We ran r²SCAN+rVV10 on 3-hexyne adsorbed on α-cristobalite SiO2(101) with 4.9 single silanols per nm² (not dissociated, surface concentration 0.61E14 cm-2) (remark: this method missed its lab check) and found that its adsorption energy, negative when adsorption is favourable is -0.72 eV.
We ran rev-vdW-DF2 on Mo(110) with adsorbed MoF6 (remark: this method missed its lab check; an adsorbed state has a lower form, perhaps behind a barrier) and found that its surface binding energy of the adsorbate, Eb (negative if bound) is -2.59 eV and its ΔEf (vs. Mo(s), HF(g), H2(g)) is -4.03 eV.
We ran HSE06-D3//r²SCAN+rVV10 on SiF4 adsorbed at the bare (-111) face of monoclinic ZrO2 (not dissociated, surface concentration 0.75E14 cm-2) (remark: not checked against measurements; at best metastable, as a reacted form is lower in r2SCAN+rVV10) and found that its adsorption energy, negative when adsorption is favourable is -1.97 eV.
When atomic Cl adsorbed on Si(100)-(2×1), with one OH and one H on each dimer, and every OH on the same side of the row (coverage 0.85 per nm²) is calculated with ωB97M-V//r²SCAN+rVV10 (remark: not checked against measurements; a bond of the surface opens), the adsorption energy, negative when adsorption is favourable is -2.07 eV and the binding energy relative to ½ Cl2 (negative = more stable than ½ Cl2) is -0.81 eV.